{"compound": "Ge3C2", "space_group": "Cm", "method": "DFT (PBE)", "density [g/cm³]": 5.672, "mean distance to the nearest neighbour [Å]": 1.949, "lattice constant a [Å]": 19.46, "lattice constant b [Å]": 3.081, "lattice constant c [Å]": 4.866, "β of the conventional cell [°]": 103.9}
{"compound": "Ti2TaVGe2Si6", "space_group": "C2", "method": "DFT (PBEsol)", "density [g/cm³]": 6.346, "mean distance to the nearest neighbour [Å]": 2.522, "lattice constant a [Å]": 8.553, "lattice constant b [Å]": 8.232, "lattice constant c [Å]": 4.767, "β of the conventional cell [°]": 90.06}
{"compound": "Sc2AlBP4", "space_group": "Cm", "method": "DFT (PBEsol)", "density [g/cm³]": 2.796, "mean distance to the nearest neighbour [Å]": 2.212, "lattice constant a [Å]": 13.05, "lattice constant b [Å]": 3.644, "lattice constant c [Å]": 7.486, "β of the conventional cell [°]": 122.9}
{"compound": "Ge2ScSb3Se4Te4", "space_group": "C222", "method": "DFT (PBE)", "density [g/cm³]": 5.578, "mean distance to the nearest neighbour [Å]": 2.870, "lattice constant a [Å]": 8.304, "lattice constant b [Å]": 11.95, "lattice constant c [Å]": 8.290, "mean distance from Sc to its 6 nearest neighbours [Å]": 2.837}
{"compound": "AuCu2AsSe4", "space_group": "P-42m", "method": "DFT (PBE)", "density [g/cm³]": 6.287, "mean distance to the nearest neighbour [Å]": 2.453, "lattice constant a [Å]": 5.767, "lattice constant c [Å]": 5.676, "mean distance from Se to its 4 nearest neighbours [Å]": 2.486}
{"compound": "Ba4Sc2TaNbO12", "space_group": "I4/mmm", "method": "DFT-LDA", "density [g/cm³]": 6.838, "mean distance to the nearest neighbour [Å]": 2.142, "lattice constant a [Å]": 5.728, "lattice constant c [Å]": 16.36, "mean distance from Ta to its 6 nearest neighbours [Å]": 1.993, "mean distance from Nb to its 6 nearest neighbours [Å]": 1.990}
{"compound": "MgSb2O6", "space_group": "C2/m", "method": "DFT (PBEsol)", "density [g/cm³]": 5.426, "mean distance to the nearest neighbour [Å]": 1.937, "lattice constant a [Å]": 9.942, "lattice constant b [Å]": 3.827, "lattice constant c [Å]": 6.651, "β of the conventional cell [°]": 118.4, "lab value": "MgSb2O6 (bystromite, P42/mnm): density = 5.7 g/cm³"}
{"compound": "HfTiSn2S8", "space_group": "C2/m", "method": "DFT (PBEsol)", "density [g/cm³]": 4.532, "mean distance to the nearest neighbour [Å]": 2.484, "lattice constant a [Å]": 12.31, "lattice constant b [Å]": 7.287, "lattice constant c [Å]": 7.040, "β of the conventional cell [°]": 123.3}
{"compound": "B4As2BiSb", "space_group": "P-42m", "method": "DFT (PBE)", "density [g/cm³]": 6.558, "mean distance to the nearest neighbour [Å]": 2.174, "mean distance from Sb to its 4 nearest neighbours [Å]": 2.256, "mean distance from Bi to its 4 nearest neighbours [Å]": 2.312}
{"compound": "Sc2YInO6", "space_group": "R3", "method": "DFT-LDA", "density [g/cm³]": 5.333, "mean distance to the nearest neighbour [Å]": 2.066, "lattice constant a [Å]": 5.432, "lattice constant c [Å]": 14.24, "mean distance from In to its 6 nearest neighbours [Å]": 2.191, "mean distance from Y to its 6 nearest neighbours [Å]": 2.257}
{"compound": "In3GaAs4", "space_group": "P-43m", "method": "DFT (PBE)", "density [g/cm³]": 5.270, "mean distance to the nearest neighbour [Å]": 2.581, "lattice constant a [Å]": 6.082, "mean distance from In to its 4 nearest neighbours [Å]": 2.670}
{"compound": "AlPb", "space_group": "P4/mmm", "method": "DFT (PBEsol)", "density [g/cm³]": 8.058, "mean distance to the nearest neighbour [Å]": 3.191, "mean distance from Pb to its 12 nearest neighbours [Å]": 3.252, "mean distance from Al to its 12 nearest neighbours [Å]": 3.252}